Calculated properties

| crystal | case | functional | remark | ΔE‡ for the hop into a neighboring Ta vacancy [eV] |
|---|---|---|---|---|
| germanium in place of an tantalum atom in amorphous TaB2 | mean of the per-site values | PBEsol on r2SCAN geometries | not checked against measurements; a learned potential made the glass; some hops end in hardly any well; sites were chosen for an easy hop of the host's atom | 0.53 |
| Si on Ta's site in amorphous Ta39Al14N47 | mean over sites | PBEsol on r2SCAN geometries | not checked against measurements; a learned potential made the glass; some hops don't start from their lowest state; sites were chosen for an easy hop of the host's atom | 0.64 |
| lanthanum in place of an tantalum atom in amorphous Ta39Al14N47 | mean of the per-site values | RPBE on r2SCAN geometries | not checked against measurements; a learned potential made the glass; sites were chosen for an easy hop of the host's atom | 0.94 |
| indium in place of an tantalum atom in amorphous Ta50N32O18 | mean of the per-site values | RPBE on r2SCAN geometries | not checked against measurements; a learned potential made the glass; sites were chosen for an easy hop of the host's atom | 0.98 |
| B on Ta's site in amorphous Ta50C25N25 | mean over sites | PBEsol on r2SCAN geometries | not checked against measurements; a learned potential made the glass; sites were chosen for an easy hop of the host's atom | 0.80 |
| platinum in place of an tantalum atom in amorphous Ta39Al14N47 | mean of the per-site values | PBEsol on r2SCAN geometries | not checked against measurements; a learned potential made the glass; some hops don't start from their lowest state; sites were chosen for an easy hop of the host's atom | 1.13 |
| germanium in place of an tantalum atom in amorphous Ru37Ta37N26 | mean of the per-site values | RPBE on r2SCAN geometries | not checked against measurements; a learned potential made the glass; only 1 site gave a value; sites were chosen for an easy hop of the host's atom | 0.56 |